crystal & symmetry & functional & remark & formation energy [eV per atom] \\
\hline
Ga$_2$GeMn$_5$ & I$\bar{4}$m2 & GGA-PBEsol & not the ground state & -0.02 \\